DFT results

r²SCAN+rVV10, against HSE06's band edges run on CuHgI3 (space group C2221), interstitial H finished: donor energy level below the bottom of the conduction band = 0.74 eV, depth ΔE of the deepest defect level from the closer of Ec and Ev = 0.74 eV
r²SCAN+U run on Bi4Y2Pb2O11 (space group P1) finished: crystal density = 7.90 g/cm3, formation energy ΔEcp relative to the most competing phases = 61 meV atom⁻¹